Relaxed structures from a DFT study of interstitial Na at the Zn core of the 30° Shockley partial in ZnTe (F-43m)

They can include metastable forms and reference structures, such as a clean host or a free molecule. Learned potentials proposed many of the starting structures, and made any amorphous part.

The defect in the dipole's cell (NaTe288Zn288, charge +1), relaxed in r2SCAN:
577
Lattice="23.1802 -21.2111 1.0321 21.8721 21.2111 -1.1864 0 0 17.2967" pbc="T T T"
Te 11.874 10.101 -0.557
Zn 29.389 11.08 -0.529
Te 29.392 13.699 -0.494
Te 16.928 6.582 -0.385
Zn 26.923 7.534 -0.408
Te 19.41 10.121 -0.38
Te 26.907 10.165 -0.431
Zn 14.379 10.969 -0.447
Zn 21.907 11.013 -0.376
Te 14.407 13.65 -0.438
Te 21.923 13.663 -0.353
Zn 16.931 14.471 -0.354
Zn 24.425 14.567 -0.386
Zn 24.512 3.982 -0.26
Te 24.452 6.621 -0.346
Zn 19.421 7.465 -0.348
Te 24.464 17.209 -0.314
Zn 19.553 18.094 -0.256
Te 22.049 3.078 -0.236
Zn 22.23 0.438 -0.063
Te 19.77 -0.454 -0.044
Te 27.228 -0.454 -0.043
Zn 14.736 0.34 0.003
Zn 29.646 0.515 -0.047
Te 24.935 -3.978 0.129
Zn 19.899 -3.096 0.113
Te 17.428 -3.982 0.172
Zn 27.42 -3.106 0.165
Te 30.053 -7.499 0.295
Te 32.577 -3.921 0.292
Te 15.009 -7.512 0.351
Zn 32.556 -6.624 0.389
Zn 12.476 -3.078 0.352
Zn 10.018 -6.623 0.586
Te 10.003 -4.021 0.639
Zn 35.099 -3.126 0.678
Te 40.219 -4.071 0.831
Zn 5.098 -3.087 0.807
Te 42.824 -0.461 0.895
Te 5.18 -0.441 0.928
Te 35.343 -0.443 0.942
Zn 2.739 0.462 1.026
Zn 40.391 0.481 1.007
Te 40.552 3.111 1.173
Zn 5.523 3.971 1.278
Zn 35.682 4.111 1.33
Te 35.675 6.715 1.399
Zn 33.149 0.747 1.549
Zn 8.108 7.456 1.489
Te 10.69 2.969 1.569
Te 33.175 3.301 1.601
Zn 30.646 7.603 1.615
Te 30.649 10.215 1.62
Zn 13.172 3.89 1.725
Te 13.151 6.566 1.679
Te 28.19 6.657 1.75
Te 15.647 10.113 1.726
Zn 25.654 11.045 1.739
Zn 28.157 14.588 1.684
Zn 28.217 4.03 1.829
Te 20.699 6.604 1.823
Zn 15.65 7.443 1.763
Zn 23.183 7.497 1.813
Te 23.165 10.141 1.784
Zn 18.153 10.976 1.783
Te 18.182 13.635 1.809
Te 25.662 13.682 1.765
Zn 20.687 14.538 1.815
Te 18.285 3.069 1.885
Te 25.779 3.09 1.912
Zn 20.763 3.955 1.908
Te 20.748 17.192 1.897
Zn 23.257 18.108 1.865
Zn 11.174 0.296 1.983
Te 23.502 -0.453 2.116
Te 30.962 -0.438 2.13
Zn 18.499 0.428 2.104
Zn 25.957 0.453 2.098
Te 16.053 -0.473 2.172
Te 26.155 -18.102 2.28
Zn 21.198 -17.2 2.306
Te 21.174 -3.978 2.283
Te 28.731 -3.971 2.349
Zn 16.168 -3.106 2.339
Zn 23.653 -3.098 2.274
Te 21.253 -14.56 2.386
Te 28.754 -14.578 2.407
Zn 23.765 -13.677 2.372
Te 23.777 -11.028 2.398
Zn 26.283 -10.158 2.421
Zn 18.785 -10.134 2.431
Te 18.753 -7.5 2.411
Te 26.27 -7.5 2.388
Zn 21.24 -6.62 2.367
Zn 28.771 -6.642 2.444
Zn 31.231 -3.116 2.403
Zn 16.307 -13.638 2.472
Te 31.299 -11.075 2.513
Te 16.29 -11.016 2.508
Zn 13.757 -6.641 2.528
Te 13.717 -4.028 2.482
Zn 33.805 -10.209 2.619
Te 33.819 -7.517 2.57
Zn 11.279 -10.134 2.675
Te 11.268 -7.521 2.72
Zn 36.334 -6.684 2.752
Te 36.387 -4.002 2.822
Zn 8.812 -3.098 2.844
Te 6.309 -3.996 2.943
Zn 38.914 -3.129 2.94
Te 8.862 -0.476 3.083
Te 39.079 -0.467 3.099
Zn 6.444 0.481 3.082
Zn 36.654 0.521 3.128
Zn 44.083 0.46 3.077
Te 1.48 -0.449 3.173
Te 6.779 3.108 3.444
Zn 39.351 4.03 3.353
Te 36.846 3.134 3.461
Zn 9.37 3.913 3.643
Zn 34.423 7.592 3.584
Te 9.353 6.585 3.675
Zn 31.876 4.144 3.785
Te 31.921 6.743 3.756
Zn 11.873 7.427 3.823
Te 11.879 10.115 3.769
Zn 29.388 11.082 3.797
Te 29.391 13.701 3.833
Te 14.508 3.046 3.942
Te 16.931 6.591 3.943
Zn 26.923 7.535 3.916
Te 19.415 10.117 3.947
Te 26.907 10.166 3.894
Zn 14.384 10.98 3.879
Zn 21.91 11.013 3.949
Te 14.412 13.656 3.885
Zn 24.427 14.567 3.938
Te 29.485 3.129 3.995
Zn 16.993 3.934 4.028
Te 24.451 6.622 3.978
Zn 19.427 7.464 3.98
Te 21.927 13.662 3.97
Zn 16.925 14.519 3.96
Te 24.472 17.209 4.007
Te 22.047 3.08 4.087
Zn 24.51 3.983 4.063
Zn 19.514 18.094 4.058
Te 12.356 -0.499 4.311
Te 19.777 -0.455 4.278
Te 27.238 -0.452 4.278
Zn 14.79 0.419 4.323
Zn 22.234 0.44 4.261
Zn 29.661 0.513 4.266
Zn 24.933 -17.211 4.45
Zn 19.905 -3.096 4.437
Te 22.407 -18.107 4.457
Te 25 -14.561 4.531
Te 22.503 -7.499 4.533
Zn 24.997 -6.628 4.539
Te 17.438 -3.989 4.501
Te 24.939 -3.975 4.452
Zn 27.426 -3.103 4.484
Te 17.521 -14.552 4.619
Zn 20.026 -13.664 4.557
Zn 27.522 -13.698 4.571
Te 20.027 -11.025 4.587
Te 27.539 -11.035 4.589
Zn 22.527 -10.146 4.559
Te 30.056 -7.506 4.62
Zn 17.494 -6.621 4.577
Te 32.577 -3.919 4.611
Zn 12.458 -3.107 4.635
Zn 30.055 -10.188 4.669
Zn 15.038 -10.139 4.684
Te 15.014 -7.519 4.679
Zn 32.557 -6.62 4.706
Te 12.538 -11.006 4.818
Zn 10.022 -6.64 4.906
Te 10.004 -4.03 4.979
Zn 35.109 -3.139 4.981
Te 40.172 -4.027 5.07
Zn 5.105 -3.088 5.125
Te 42.817 -0.46 5.221
Te 5.19 -0.442 5.235
Te 35.348 -0.447 5.258
Zn 2.749 0.464 5.34
Zn 40.366 0.463 5.266
Zn 10.046 0.298 5.407
Te 40.552 3.101 5.493
Zn 5.54 3.968 5.618
Zn 35.684 4.113 5.649
Te 35.676 6.717 5.723
Te 10.587 2.962 5.811
Zn 8.118 7.439 5.847
Zn 33.159 0.744 5.868
Te 33.178 3.299 5.924
Zn 30.649 7.599 5.933
Te 30.65 10.213 5.942
Te 13.126 6.515 6.004
Zn 28.148 14.583 6.011
Zn 13.135 3.808 6.058
Zn 28.219 4.03 6.149
Te 28.191 6.657 6.073
Zn 15.624 7.421 6.089
Zn 23.185 7.497 6.138
Te 15.638 10.098 6.05
Te 23.164 10.14 6.11
Zn 18.144 10.973 6.101
Zn 25.652 11.041 6.064
Te 18.178 13.636 6.113
Te 25.655 13.676 6.091
Zn 20.685 14.537 6.137
Te 18.293 3.069 6.213
Te 25.78 3.09 6.235
Zn 20.768 3.956 6.236
Te 20.702 6.603 6.151
Te 20.749 17.192 6.199
Zn 23.261 18.108 6.182
Te 23.504 -0.452 6.44
Zn 18.504 0.426 6.42
Zn 25.96 0.454 6.418
Te 16.058 -0.466 6.488
Te 30.968 -0.436 6.452
Te 26.167 -18.102 6.603
Zn 21.191 -17.201 6.627
Te 21.176 -3.977 6.609
Zn 16.157 -3.104 6.65
Zn 23.654 -3.096 6.596
Te 21.253 -14.561 6.708
Te 28.761 -14.582 6.738
Zn 23.763 -13.676 6.695
Te 23.777 -11.027 6.721
Zn 26.283 -10.157 6.743
Te 18.754 -7.499 6.739
Te 26.271 -7.498 6.71
Zn 21.241 -6.619 6.691
Te 28.733 -3.969 6.67
Zn 31.235 -3.114 6.717
Zn 16.307 -13.635 6.795
Te 31.303 -11.084 6.848
Te 16.291 -11.014 6.834
Zn 18.786 -10.133 6.756
Zn 13.755 -6.625 6.843
Zn 28.772 -6.639 6.761
Te 13.703 -4.011 6.799
Zn 33.803 -10.203 6.943
Te 33.819 -7.513 6.892
Zn 11.279 -10.13 6.999
Te 11.268 -7.516 7.048
Zn 36.334 -6.68 7.069
Te 36.388 -3.998 7.145
Zn 8.773 -3.061 7.151
Zn 38.918 -3.129 7.21
Te 6.291 -4.007 7.271
Te 39.079 -0.465 7.4
Zn 6.481 0.392 7.405
Zn 36.654 0.523 7.432
Zn 44.096 0.46 7.384
Te 8.873 -0.509 7.545
Te 1.495 -0.449 7.492
Zn 39.352 4.033 7.662
Te 6.763 3.055 7.781
Te 36.847 3.135 7.782
Zn 34.424 7.593 7.907
Zn 9.356 3.78 7.988
Te 9.362 6.504 8.017
Zn 31.877 4.143 8.103
Te 31.922 6.742 8.079
Zn 11.861 7.414 8.14
Te 11.875 10.105 8.088
Zn 29.389 11.08 8.119
Zn 26.923 7.534 8.239
Te 26.908 10.165 8.218
Zn 14.379 10.975 8.2
Te 14.407 13.656 8.207
Te 29.392 13.699 8.155
Te 14.493 3.007 8.27
Te 29.485 3.13 8.318
Zn 16.967 3.921 8.343
Te 16.928 6.583 8.263
Te 24.452 6.622 8.303
Zn 19.421 7.466 8.302
Te 19.41 10.122 8.27
Zn 21.907 11.014 8.273
Te 21.923 13.664 8.295
Zn 16.929 14.485 8.273
Zn 24.424 14.568 8.263
Te 24.463 17.21 8.335
Te 22.049 3.079 8.413
Zn 24.512 3.982 8.387
Zn 19.549 18.094 8.368
Te 12.339 -0.55 8.504
Te 19.77 -0.454 8.604
Te 27.238 -0.453 8.6
Zn 22.23 0.438 8.584
Zn 29.66 0.515 8.581
Zn 14.736 0.34 8.652
Te 22.41 -18.106 8.776
Zn 24.935 -17.211 8.768
Te 17.429 -3.982 8.821
Te 24.937 -3.977 8.774
Zn 19.899 -3.095 8.76
Zn 27.422 -3.105 8.802
Te 17.522 -14.55 8.941
Te 24.998 -14.561 8.852
Zn 20.027 -13.664 8.879
Zn 27.517 -13.692 8.892
Te 20.029 -11.026 8.911
Te 27.538 -11.03 8.912
Zn 22.528 -10.146 8.883
Te 22.504 -7.5 8.857
Te 30.055 -7.497 8.942
Zn 17.49 -6.615 8.901
Zn 24.998 -6.63 8.862
Te 32.581 -3.916 8.934
Zn 30.052 -10.175 8.987
Zn 15.037 -10.133 9.007
Te 15.009 -7.512 8.999
Zn 32.558 -6.618 9.027
Zn 12.476 -3.078 9.001
Te 12.539 -11.005 9.141
Zn 10.018 -6.624 9.235
Te 40.211 -4.053 9.324
Te 10.004 -4.021 9.289
Zn 35.111 -3.127 9.295
Zn 5.097 -3.086 9.456
Te 42.836 -0.461 9.538
Zn 40.412 0.498 9.497
Te 5.181 -0.44 9.577
Te 35.342 -0.438 9.569
Zn 2.74 0.462 9.674
Te 40.557 3.115 9.809
Zn 5.523 3.971 9.926
Zn 35.683 4.114 9.967
Te 35.675 6.717 10.047
Zn 8.109 7.457 10.136
Zn 33.151 0.747 10.193
Te 10.689 2.97 10.217
Te 33.176 3.301 10.249
Te 13.151 6.567 10.327
Zn 30.648 7.6 10.254
Te 30.65 10.213 10.266
Zn 28.157 14.588 10.332
Zn 13.172 3.891 10.373
Te 28.191 6.656 10.396
Zn 15.65 7.443 10.411
Te 15.648 10.114 10.372
Te 23.164 10.142 10.433
Zn 18.151 10.986 10.428
Zn 25.654 11.045 10.387
Te 18.177 13.652 10.445
Te 25.661 13.682 10.414
Te 18.285 3.07 10.533
Zn 28.218 4.029 10.472
Te 20.699 6.605 10.473
Zn 23.183 7.498 10.462
Zn 20.687 14.541 10.462
Te 20.734 17.196 10.534
Zn 23.249 18.109 10.51
Zn 11.174 0.297 10.631
Te 25.78 3.089 10.559
Zn 20.762 3.956 10.557
Zn 25.957 0.453 10.737
Te 16.053 -0.472 10.821
Te 23.503 -0.453 10.762
Te 30.96 -0.433 10.776
Zn 18.499 0.428 10.752
Te 26.156 -18.102 10.929
Zn 21.202 -17.197 10.947
Te 21.175 -3.978 10.931
Zn 23.654 -3.098 10.92
Te 21.255 -14.559 11.032
Zn 23.766 -13.677 11.019
Te 23.777 -11.027 11.046
Te 26.268 -7.501 11.035
Zn 21.24 -6.62 11.014
Te 28.721 -3.974 10.993
Zn 16.169 -3.106 10.988
Zn 31.211 -3.107 11.016
Te 28.755 -14.578 11.055
Zn 16.308 -13.638 11.118
Zn 26.283 -10.159 11.068
Zn 18.785 -10.134 11.079
Te 18.753 -7.5 11.059
Zn 28.77 -6.645 11.087
Te 13.718 -4.028 11.131
Te 31.301 -11.073 11.161
Te 16.29 -11.016 11.157
Te 33.822 -7.512 11.214
Zn 13.758 -6.642 11.177
Zn 33.808 -10.208 11.265
Zn 11.279 -10.135 11.323
Te 11.268 -7.522 11.369
Zn 36.339 -6.689 11.399
Zn 39.021 -3.175 11.436
Te 36.4 -3.982 11.476
Zn 8.811 -3.098 11.494
Te 6.307 -3.996 11.593
Te 8.861 -0.476 11.732
Te 39.117 -0.433 11.672
Zn 6.442 0.48 11.732
Zn 36.644 0.537 11.727
Zn 44.083 0.467 11.719
Te 1.478 -0.448 11.821
Zn 39.357 4.023 11.994
Te 6.778 3.108 12.093
Te 36.846 3.135 12.105
Zn 34.424 7.592 12.232
Zn 9.37 3.912 12.291
Te 9.352 6.585 12.324
Zn 31.869 4.151 12.421
Te 31.919 6.748 12.402
Te 11.878 10.114 12.417
Zn 29.389 11.081 12.443
Zn 11.872 7.424 12.471
Te 26.908 10.166 12.541
Zn 14.384 10.967 12.526
Te 14.41 13.65 12.531
Te 29.391 13.7 12.48
Te 14.508 3.047 12.591
Te 29.482 3.131 12.643
Te 16.932 6.592 12.591
Te 24.452 6.622 12.626
Zn 19.425 7.47 12.628
Zn 26.923 7.534 12.562
Te 19.412 10.125 12.593
Zn 21.909 11.015 12.597
Te 21.923 13.666 12.618
Zn 16.922 14.497 12.606
Zn 24.426 14.568 12.586
Te 22.048 3.079 12.734
Zn 16.993 3.934 12.676
Zn 24.511 3.982 12.71
Te 24.463 17.21 12.655
Zn 19.537 18.103 12.708
Te 19.778 -0.456 12.926
Te 27.227 -0.453 12.923
Zn 22.235 0.439 12.908
Zn 29.645 0.515 12.902
Te 12.356 -0.499 12.96
Zn 14.79 0.42 12.971
Te 22.405 -18.103 13.104
Zn 24.934 -17.212 13.098
Te 17.438 -3.99 13.149
Te 24.935 -3.977 13.1
Zn 19.906 -3.097 13.085
Zn 27.421 -3.104 13.13
Te 24.998 -14.562 13.179
Zn 20.026 -13.667 13.203
Zn 27.521 -13.701 13.219
Te 20.026 -11.028 13.235
Te 27.535 -11.039 13.237
Zn 22.526 -10.147 13.207
Te 22.502 -7.501 13.181
Zn 17.495 -6.622 13.226
Zn 24.995 -6.63 13.187
Te 17.522 -14.558 13.266
Zn 30.052 -10.198 13.317
Zn 15.039 -10.14 13.333
Te 15.015 -7.52 13.328
Te 30.045 -7.516 13.269
Te 32.511 -3.95 13.255
Zn 12.458 -3.106 13.283
Zn 32.548 -6.658 13.355
Te 12.539 -11.006 13.467
Zn 10.022 -6.64 13.554
Te 10.004 -4.031 13.627
Zn 34.982 -3.185 13.63
Te 40.177 -4.026 13.719
Zn 5.099 -3.088 13.773
Na 37.735 -2.01 13.787
Te 42.82 -0.456 13.87
Te 5.186 -0.442 13.884
Te 35.238 -0.402 13.883
Zn 40.375 0.466 13.923
Zn 2.745 0.463 13.991
Zn 10.046 0.298 14.056
Te 40.547 3.097 14.143
Zn 5.538 3.966 14.267
Zn 35.692 4.113 14.3
Te 35.677 6.716 14.372
Te 10.587 2.962 14.46
Zn 8.117 7.436 14.496
Zn 33.062 0.806 14.565
Te 33.17 3.339 14.579
Zn 30.647 7.601 14.582
Te 30.65 10.215 14.59
Zn 13.135 3.807 14.707
Te 13.126 6.514 14.653
Te 28.19 6.657 14.721
Zn 15.625 7.418 14.738
Te 15.639 10.096 14.699
Zn 25.652 11.041 14.712
Te 25.655 13.676 14.738
Zn 28.148 14.582 14.659
Zn 28.216 4.03 14.8
Te 20.702 6.605 14.797
Zn 23.185 7.497 14.786
Te 23.163 10.14 14.757
Zn 18.143 10.977 14.75
Te 18.175 13.645 14.768
Zn 20.686 14.537 14.787
Zn 23.255 18.108 14.834
Te 18.293 3.069 14.861
Te 25.779 3.089 14.883
Zn 20.769 3.956 14.883
Te 20.738 17.193 14.859
Te 16.058 -0.466 15.136
Te 23.502 -0.453 15.089
Te 30.925 -0.45 15.107
Zn 18.505 0.426 15.069
Zn 25.957 0.454 15.068
Zn 23.654 -3.098 15.247
Te 26.164 -18.103 15.253
Zn 21.193 -17.203 15.277
Zn 23.762 -13.679 15.343
Zn 21.24 -6.62 15.34
Te 21.176 -3.978 15.258
Te 28.719 -3.973 15.323
Zn 16.157 -3.104 15.298
Te 21.25 -14.563 15.357
Te 28.759 -14.583 15.387
Zn 16.311 -13.64 15.444
Te 23.774 -11.029 15.369
Zn 26.28 -10.16 15.392
Zn 18.786 -10.135 15.404
Te 18.753 -7.501 15.387
Te 26.266 -7.502 15.359
Zn 28.767 -6.645 15.414
Te 13.703 -4.011 15.447
Zn 31.218 -3.127 15.393
Te 31.301 -11.087 15.498
Te 16.292 -11.019 15.483
Te 33.814 -7.519 15.545
Zn 13.755 -6.625 15.491
Zn 33.803 -10.213 15.595
Zn 11.279 -10.13 15.648
Te 11.268 -7.516 15.697
Zn 36.334 -6.711 15.718
Te 36.381 -4.006 15.807
Zn 8.771 -3.062 15.798
Te 6.289 -4.007 15.917
Zn 39.021 -3.224 16.028
Zn 44.089 0.464 16.044
Te 39.089 -0.478 16.097
Te 1.487 -0.449 16.143
Zn 6.479 0.391 16.053
Zn 36.631 0.518 16.105
Te 8.871 -0.509 16.193
Zn 39.353 4.024 16.32
Te 6.763 3.054 16.429
Te 36.845 3.127 16.433
Zn 9.356 3.779 16.637
Zn 34.425 7.593 16.558
Te 9.361 6.502 16.666
Te 31.918 6.754 16.732
Zn 31.865 4.16 16.771
Zn 11.86 7.411 16.789
Te 14.493 3.007 16.918
Te 29.481 3.13 16.969
Zn 16.967 3.921 16.991
Te 12.339 -0.55 17.152
Te 22.406 -18.105 17.428
Zn 24.934 -17.212 17.418
Te 24.996 -14.561 17.501
Zn 20.026 -13.668 17.53
Zn 27.516 -13.693 17.541
Zn 22.527 -10.148 17.532
Te 22.503 -7.502 17.506
Zn 17.49 -6.615 17.55
Zn 24.996 -6.631 17.512
Te 17.521 -14.558 17.592
Te 20.027 -11.029 17.56
Te 27.536 -11.031 17.56
Zn 30.05 -10.177 17.637
Zn 15.038 -10.133 17.655
Te 12.539 -11.005 17.789
